DFT (r2SCAN) gives Sc2PtCuAl4 (space group Amm2) a CIELAB lightness L* of 79, a redness (a*) of 0.00, a CIELAB b* (+ yellow, − blue) of 5 and a chroma in the CIE L*a*b* colour space of 5.
DFT (r2SCAN) predicts that Ag3Sn (space group Pmm2) has a CIELAB lightness L* of 89, a redness (a*) of -1, a CIELAB b* (+ yellow, − blue) of 5 and a chroma in the CIE L*a*b* colour space of 5.
DFT (r2SCAN) predicts that Pt2Ag5Au4 (space group P2/m) has a CIELAB lightness L* of 83, a redness (a*) of -1, a CIELAB b* (+ yellow, − blue) of 5 and a chroma in the CIE L*a*b* colour space of 5.
DFT (r2SCAN) predicts that Mg3Cu2 (space group P-3m1) has a CIELAB lightness L* of 87, a redness (a*) of 0.00, a CIELAB b* (+ yellow, − blue) of 2 and a chroma in the CIE L*a*b* colour space of 2.
DFT (r2SCAN) gives Pt5AlSb (space group P4/mmm) a CIELAB lightness L* of 85, a redness (a*) of -2, a CIELAB b* (+ yellow, − blue) of 0.00 and a chroma in the CIE L*a*b* colour space of 2.
DFT (r2SCAN) gives Sc6In2CO (space group Fm-3m) a CIELAB lightness L* of 75, a redness (a*) of 0.00, a CIELAB b* (+ yellow, − blue) of -3 and a chroma in the CIE L*a*b* colour space of 3.
DFT (r2SCAN) predicts that Y2SnGe2 (space group Cmmm) has a CIELAB lightness L* of 78, a redness (a*) of 0.00, a CIELAB b* (+ yellow, − blue) of 3 and a chroma in the CIE L*a*b* colour space of 3.
DFT (r2SCAN) gives AuSb (space group Fm-3m) a CIELAB lightness L* of 90, a redness (a*) of 4, a CIELAB b* (+ yellow, − blue) of -5 and a chroma in the CIE L*a*b* colour space of 7.
DFT (r2SCAN) gives YAg3 (space group Pmmn) a CIELAB lightness L* of 81, a redness (a*) of -1, a CIELAB b* (+ yellow, − blue) of 10 and a chroma in the CIE L*a*b* colour space of 10.
DFT (r2SCAN) gives Hf6Sn2P (space group P-62m) a CIELAB lightness L* of 80, a redness (a*) of -6, a CIELAB b* (+ yellow, − blue) of 10 and a chroma in the CIE L*a*b* colour space of 12.
DFT (r2SCAN) predicts that Mg2PtGe (space group P63/mmc) has a CIELAB lightness L* of 78, a redness (a*) of -1, a CIELAB b* (+ yellow, − blue) of 3 and a chroma in the CIE L*a*b* colour space of 3.
DFT (r2SCAN) gives Pd6Pt2Al (space group P42/mnm) a CIELAB lightness L* of 86, a redness (a*) of 1, a CIELAB b* (+ yellow, − blue) of 4 and a chroma in the CIE L*a*b* colour space of 5.